compound & space group & method & remark & K/μ & longitudinal wave speed c$_L$ [km/s] & transverse sound velocity [km/s] & Debye velocity [km/s] & Debye temperature [K] & minimum lattice thermal conductivity [W m⁻¹ K⁻¹] \\
\hline
Mg1 Te2 Zn1 & #8 & r2SCAN+rVV10 & - & 2.60 & 3.79 & 1.91 & 2.14 & 204 & 0.43 \\
Ga1 N4 P1 Zn2 & #82 & r2SCAN & - & 1.82 & 7.84 & 4.42 & 4.92 & 666 & 1.9 \\
Au7 I1 P10 & #189 & r2SCAN & - & 2.19 & 4.23 & 2.25 & 2.52 & 272 & 0.64 \\
Mn3Ru4Al & Pmmm & r2SCAN & metallic, and in good metals electrons carry most of the heat & 1.88 & 6.24 & 3.48 & 3.87 & 486 & 1.3 \\
holmium phosphide & #225 & r2SCAN & metallic, and in good metals electrons carry most of the heat & 1.38 & 5.03 & 3.06 & 3.38 & 357 & 0.78 \\
Al1 Ni5 P1 & #123 & r2SCAN & metallic, and in good metals electrons carry most of the heat & 1.99 & 6.80 & 3.73 & 4.16 & 554 & 1.6 \\
CaMgIn4S8 & R3m & r2SCAN & - & 3.98 & 4.77 & 2.07 & 2.34 & 243 & 0.60 \\
Ga5 Pt3 Si1 & #15 & r2SCAN & metallic, and in good metals electrons carry most of the heat & 6.18 & 4.05 & 1.48 & 1.68 & 194 & 0.59 \\